First-principles data

SrC2 in R-3m, no. 166
functional: r²SCAN
formation enthalpy: 0.35 eV atom⁻¹
expt.: SrC2 (I4/mmm): formation enthalpy = -18 kcal/mol (298 K)

LiSc2VN4 in P-1, no. 2, spin-restricted
functional: r²SCAN
formation enthalpy: -1.54 eV atom⁻¹

ZrP2O5F4 in P21/m, no. 11
functional: r2SCAN+rVV10
formation enthalpy: -3.02 eV atom⁻¹

NiTi2Te5 in R-3m, no. 166
functional: r2SCAN+rVV10
formation enthalpy: -0.69 eV atom⁻¹

Pb2TiO5 in Pbam, no. 55
functional: r2SCAN+rVV10
formation enthalpy: -1.94 eV atom⁻¹

CaHf5Pd in P1, no. 1
functional: r²SCAN
formation enthalpy: -0.18 eV atom⁻¹

TiFeRh3ZnGa2 in Pmm2, no. 25
functional: r²SCAN
formation enthalpy: -0.63 eV atom⁻¹

MgNiFeSnSe4 in P21/m, no. 11
functional: r2SCAN+rVV10
formation enthalpy: -0.62 eV atom⁻¹

CuFeF6 in R32
functional: r2SCAN+U
formation enthalpy: -2.16 eV atom⁻¹

Ca2CuInGeAs in P21/m, no. 11
functional: r²SCAN
formation enthalpy: -0.66 eV atom⁻¹

SrIn2ZrN4 in P3121, no. 152
functional: r²SCAN
formation enthalpy: -0.72 eV atom⁻¹

Mn2NbSi in Fm-3m
functional: r²SCAN
formation enthalpy: -0.23 eV atom⁻¹

Gd3In5O12 in P-6m2, no. 187
functional: r²SCAN
formation enthalpy: -2.31 eV atom⁻¹

InTa3N6 in Amm2, no spin
functional: r²SCAN
formation enthalpy: -0.99 eV atom⁻¹

Fe3Ni3Sb4 in Pm, no. 6
functional: r2SCAN+rVV10
formation enthalpy: -0.15 eV atom⁻¹

Zn3SnO in Pm-3m, no. 221
functional: r2SCAN+rVV10
formation enthalpy: -0.17 eV atom⁻¹

AuSiNS in I4/mmm
functional: r2SCAN+rVV10
formation enthalpy: -0.38 eV atom⁻¹

NbNiC in P4/nmm, no. 129
functional: GGA-PBEsol
formation enthalpy: -0.38 eV atom⁻¹

YMoAlC in Pbcm, no. 57
functional: r²SCAN
formation enthalpy: -0.47 eV atom⁻¹

Cr3SiTe4 in Cmmm, no. 65
functional: r²SCAN
formation enthalpy: -0.14 eV atom⁻¹

Ca3Y2Sb4 in R3, no. 146
functional: r²SCAN
formation enthalpy: -1.25 eV atom⁻¹

Sc2WO5 in C2/m, no. 12
functional: r²SCAN
formation enthalpy: -3.15 eV atom⁻¹

Sc3MgSi in Amm2, no. 38
functional: r²SCAN
formation enthalpy: -0.38 eV atom⁻¹

Ni6ZnSn in P-6m2, no. 187
functional: r²SCAN
formation enthalpy: -0.10 eV atom⁻¹

BaSiO3 in Pbcm, no. 57
functional: r²SCAN
formation enthalpy: -3.18 eV atom⁻¹
expt.: BaSiO3 (P212121): formation enthalpy = -388.7 kcal/mol (298 K)

Sn2BiF in P21/m, no. 11
functional: r2SCAN+rVV10
formation enthalpy: -0.85 eV atom⁻¹

Ni3(PO4)2 in Cmce, no. 64
functional: r2SCAN+U
formation enthalpy: -1.97 eV atom⁻¹

YB2C2 in P4/mbm, no. 127
functional: r²SCAN
formation enthalpy: -0.54 eV atom⁻¹

Sr3Nb2As4 in Pmc21, no. 26
functional: r²SCAN
formation enthalpy: -1.02 eV atom⁻¹

KLiMn5Cu2As5 in P4/nmm
functional: r²SCAN
formation enthalpy: -0.47 eV atom⁻¹

B1 LiF
functional: r2SCAN+rVV10
formation enthalpy: -3.20 eV atom⁻¹
expt.: formation enthalpy = -617 kJ/mol (rock-salt, sum of Born-Haber cycle steps)

ThCuAsSe in P3m1, no. 156
functional: r²SCAN
formation enthalpy: -1.18 eV atom⁻¹